Simulation summary

an O vacancy near the amorphous Al₂O₃/β-Ga₂O₃(2̄01) interface (3.7 Å into the amorphous Al2O3 from interface 1, at a site bonded to 3 Al) was studied in TASK (remark: one site in one model; a metastable level in HSE06; the same calculation in HSE06 missed its lab check), where its thermodynamic transition level ε(+1/0) relative to the β-Ga₂O₃ VBM equals 3.66 eV. Al on Ga's site near the interface of amorphous SiO2 on β-Ga2O3(-201) (2.5 Å into the β-Ga2O3 from interface 1) was studied in HSE06 (remark: one site in one model; includes a wider rearrangement of the stack; involves a charge at which the stack's own anions bond to each other; this method missed its lab check), where its thermodynamic transition level ε(+2/0) relative to the β-Ga₂O₃ VBM equals 1.14 eV.